C dangling bond (backed by three Si, a C adatom over a second-layer C) with added NH2 near the interface of SiO2 on the polar faces of 4H-SiC, 0.4 Å into the amorphous SiO2 from interface 1, the Si face (0001) of 4H-SiC against SiO2
functional: r2SCAN meta-GGA
remark: one site in one model; the site was built around H, so may be tight; a lower structure may be missing; the passivant also bonds to other atoms; the defect moves or rebonds away from this site; not checked against measurements
E_b (positive if bound) relative to an isolated NH2 radical at fixed charge +1: 3.04 eV
binding energy (positive if bound) relative to a free NH2 radical (Fermi level at the VBM of 4H-SiC): 3.62 eV
binding energy (positive if bound) relative to a free NH2 radical (Fermi level at mid-gap of 4H-SiC): 3.04 eV

cobalt segregated at the Cu(111)∥Al-terminated wz-AlN(0001) coincidence interface, Γ = 1/0.72 atoms/nm², 13:9 interface supercell, twisted by 13.9°, AlN lattice strained -2.2% and -2.2%
functional: DFT (PBEsol)
remark: not checked against measurements; an idealized interface, with no sites tried inside the AlN
minimum segregation energy over all sites, relative to a substitutional site in bulk Cu (negative if bound): -0.08 eV

amorphous In-Ga oxide (In:Ga = 2:1), O atom (bonded to 1 In and 2 Ga; 3.73 Å from the defect) at interstitial H (charge +1; as a hydroxyl; nearest metals In at 2.3 Å, In at 2.6 Å, In at 2.7 Å, In at 2.7 Å and Ga at 3.0 Å)
functional: LAK on r2SCAN geometries
remark: such values missed their lab check; a learned potential made the glass
¹⁷O quadrupolar coupling constant C_Q: 4.85 MHz

beta-SiC, Co incorporated on the Si sublattice, 3C polytype, charge -2, spin 3/2, about Td symmetry, nucleus: C with 4 Si at 1.88 to 1.89 Å, 5.66 Å from the atom with the most spin, mean of 4 alike
functional: HSE06 hybrid DFT
isotropic ¹³C hyperfine coupling constant: 0.38 MHz
dipolar ¹³C hyperfine coupling constant T (A∥ = a_iso + 2T): 0.09 MHz
Voronoi atomic spin population ρ: 0.001 electrons

a free-standing (001) film of 6 cation layers cut from antipolar orthorhombic (Pbca) ZrO2, indexed on a 10.1 × 5.3 × 5.1 Å cell, bare, doped with 2 N for O and 1 O vacancy per 53 Å² cell, dopants in the outermost cation layer
functional: r2SCAN+rVV10
remark: not checked against measurements; includes a lasting rearrangement of the host
energy to dissolve nitrogen, consuming NH3 and producing H2O: 2.596 eV per N
change in the vacuum level difference across the slab relative to the undoped slab (surface closer to the dopants minus surface farther away): 0.32 eV

clean rutile TiO2(110), ordered monolayer of the thiol C11H25NS (R-SH → RS* + H*, R = 11-aminoundecyl, H* on a surface anion), grafting density 2.61 molecules/nm², 1 per simulation cell
functional: rev-vdW-DF2
remark: this kind of calculation missed its lab check; sensitive to the slab's thickness
monolayer thickness (top atom of the uncoated surface to top atom of the molecules, excluding H): 7.7 Å

Si3H8* → SiH3SiH2SiH2* + H* on Cl-precovered Ni/Si-terminated NiSi(111) (6.9 Cl/nm²), supercell area of 1.16 nm²
functional: optB88-vdW//rev-vdW-DF2
remark: not checked against measurements; an adsorbed state may be short-lived; the layer rearranges into a higher form than its reference, and a lower one may exist
reaction energy E_rxn, non-interacting separate adsorbates: -0.09 eV

m-HfO2, Mg–S complex (Mg_Hf–S_O), charge +1, spin 1/2, on the O site with 3 Hf at a mean 2.08 Å, about C1 symmetry, nucleus: O with 3 Hf at 2.07 to 2.13 Å and 1 S at 2.36 Å, 2.36 Å from the atom with the most spin
functional: HSE06 hybrid DFT
remark: this charge is never the stable one
isotropic ¹⁷O HFCC: -16.1 MHz
¹⁷O dipolar hyperfine coupling T (A∥ = a_iso + 2T): -9.98 MHz
oxygen-17 quadrupole coupling constant (QCC): -1.30 MHz
asymmetry parameter η: 0.69
Voronoi atomic spin population ρ: 0.059 electrons
PAW-sphere s spin population of the atom: 0.002 electrons

bare Pt(111), C atom (in C12H9Co2O6; bonded to C and 2 Co, and to Pt of the surface) of reacted dicobalt hexacarbonyl tert-butylacetylene (split into C12H9Co2O6 (on Pt) and H (on Pt)), coverage 0.94 per nm²
functional: PBEsol ΔSCF on r2SCAN+rVV10 geometries
remark: not checked against measurements; other products may be lower
core-level C 1s binding-energy shift (relative to C bonded to H, C and 2 Co in gaseous CCTBA, after adding the adsorbate-free surface's work function): -0.87 eV

single Al adatom at an A-type step on Al(111) with 50% Bi in the edge row, at every other site
functional: RPBE
remark: the same calculation in r2SCAN+rVV10 missed its lab check on barriers; the adatom is metastable, as it's lower once it enters or rearranges the surface; the added element's arrangement is assumed
upper-terrace diffusion barrier (hopping): 0.065 eV
hop barrier for an adatom attached at the step's foot, moving along the step: 0.184 eV
energy barrier for an adatom at the upper step edge to hop down to the lower terrace: 0.482 eV
Ehrlich–Schwoebel barrier for hopping (step-descent saddle energy minus terrace saddle energy): 0.564 eV
push-out barrier for step descent, from the upper edge: 0.024 eV
Ehrlich–Schwoebel barrier for exchange (step-descent saddle energy minus terrace saddle energy): 0.106 eV

amorphous In-Ga-Zn oxide (In:Ga:Zn = 3:2:1), In atom (neighbours O at 2.01, 2.10, 2.11 and 2.21 Å; H at 1.75 Å; nearest metal In at 3.16 Å; 1.75 Å from the defect) at an O vacancy holding two H (charge 0; as two H on metals; the missing O was bonded to 3 In and 1 Ga; nearest metals In at 2.1 Å, Ga at 2.2 Å, In at 2.4 Å, In at 2.4 Å and Ga at 3.7 Å)
functional: r2SCAN ΔSCF
remark: not checked against measurements; a learned potential made the glass
In 3d core-level shift (CLS) from the mean In binding energy in the pristine film: -0.72 eV

InGaZnO4 in P2/m, Re on Ga's site, Ga and Zn ordered in rows, charge +1, spin 3/2, about C1 symmetry, nucleus: Zn with 4 O at 1.95 to 1.98 Å, 3.52 Å from the atom with the most spin
functional: r2SCAN on HSE06 geometries
eQV_zz/h (⁶⁷Zn): -8.27 MHz
Voronoi atomic spin population ρ: 0.016 electrons

isolated Ta adatom on Ru(0001) under 3% biaxial compressive strain
functional: r2SCAN+rVV10
remark: not checked against measurements
lowest-barrier direction's hop activation energy: 0.519 eV

protonolysis reaction MoCl4(g) + CH3CH2OH(g) → Mo(CH3CH2O)Cl3(g) + HCl(g)
functional: transition-state theory with Eckart tunneling on ωB97M-V//ωB97X-D3(BJ)
remark: this method missed its lab check on rates; overstated, as the saddle lies below the reactants
log10(k_∞/cm³ molecule⁻¹ s⁻¹) at 100 °C: -13.4
log10(k_∞/cm³ molecule⁻¹ s⁻¹) at 200 °C: -13.6
log10(k_∞/cm³ molecule⁻¹ s⁻¹) at 300 °C: -13.7
log10(k_∞/cm³ molecule⁻¹ s⁻¹) at 400 °C: -13.7

zircon-type HfSiO4, F–vacancy complex (F_O–V_O), charge -2, spin 1/2, about Cs symmetry, nucleus: Si with 2 O at 1.75 Å and 1 Hf at 2.51 Å, 2.51 Å from the atom with the most spin
functional: PBEsol on HSE06 geometries
Voronoi atomic spin population ρ: 0.233 electrons

h-BN in P63/mmc, Be–C complex (Be_B–C_B), at the measured lattice, charge -1, Cs symmetry, atom: the defect's C, with 3 N as neighbours
functional: HSE06 hybrid DFT
ω_E (stiffest axis, all other atoms clamped): 1208 cm-1